SevenNet-l3i5 (machine-learned potential) predicts that VHf4CN4 [R3m] has a formation energy of -1.47 eV per atom.

GGA-PBE gives Pb2SnTiO6 [Pmm2] (remark: doubtful: it includes the strain energy of another functional's geometry) a formation energy of -1.81 eV per atom.

MACE-MPA-0+D3(BJ) (machine-learned potential) predicts that ordered In1.5Ga0.5AsBi [P-4m2] has a formation energy of -0.03 eV per atom.

GGA-PBE gives rutile hafnium oxide (remark: doubtful: it includes the strain energy of another functional's geometry) a formation energy of -3.45 eV per atom. In the lab, HfO2 (monoclinic, P21/c) shows a formation enthalpy of -1113 kJ/mol (298 K).

r²SCAN predicts that Ga3Al2P3As2 [R3m] (remark: doubtful: it includes the strain energy of another functional's geometry) has a formation energy of -0.56 eV per atom.

PET-OMAD-S (machine-learned potential) predicts that α-Mg3Bi2 [P-3m1] has a formation energy of -0.24 eV per atom. Experimentally, Mg3Bi2 (P-3m1) has a formation enthalpy of -36.5 kcal/mol.

SCAN gives ordered HgS0.5Te0.5 [P-4m2] (remark: doubtful: it includes the strain energy of another functional's geometry) a formation energy of -0.13 eV per atom.

SevenNet-l3i5+D3(BJ) (machine-learned potential) predicts that ordered Hf0.25Zr0.75O2 [Immm] has a formation energy of -3.40 eV per atom.

GGA-PBE predicts that ordered SrZr0.5Hf0.5O3 [Pmm2] has a formation energy of -3.30 eV per atom.

MACE-MPA-0 (machine-learned potential) gives TiYKO4 [P4/nmm] a formation energy of -3.12 eV per atom.

PET-MAD-S 1.6 (machine-learned potential) predicts that Pb3Ag [Pm-3m] has a formation energy of 0.10 eV per atom.

MACE-MPA-0 (machine-learned potential) gives ZrSiO4 (zirconium silicate) [P2/c] a formation energy of -3.00 eV per atom. In the lab, ZrSiO4 (zircon, I41/amd) shows a formation enthalpy of -2033.4 kJ/mol.

r²SCAN gives 51R-SiC [R3m] a formation energy of -0.36 eV per atom. Experiment gives SiC (phase not stated) a formation enthalpy of -15 kcal/mol (298 K).

MACE-MPA-0 (machine-learned potential) gives TaBiSn2O6 [Amm2] a formation energy of -1.87 eV per atom.

GGA-PBE gives Al2GaMn2Ge [P4mm] a formation energy of -0.19 eV per atom.

GGA-PBEsol predicts that NbTaCN [Pmm2] (remark: doubtful: it includes the strain energy of another functional's geometry) has a formation energy of -0.95 eV per atom.

SCAN gives La2AuO4 [I4/mmm] (remark: doubtful: it includes the strain energy of another functional's geometry) a formation energy of -2.79 eV per atom.

DFT-LDA gives PbSnS2 [R-3m] a formation energy of -0.63 eV per atom.

GGA-PBE gives ordered Si0.5Ge0.5C2As4 [P-43m] a formation energy of 1.54 eV per atom.

GGA-PBEsol gives SrMnO3 (strontium manganite) [C2221] (remark: not the ground state) a formation energy of -2.39 eV per atom.

GGA-PBEsol gives CuCrHfSe4 [P2/m] a formation energy of -0.74 eV per atom.

PBE+U predicts that KCoAsO4 [R-3] has a formation energy of -1.82 eV per atom.

GGA-PBE gives Sb3Te4 [P63/m] a formation energy of 0.04 eV per atom.

MACE-MPA-0 (machine-learned potential) gives SnBi2ZnO6 [R3] a formation energy of -1.52 eV per atom.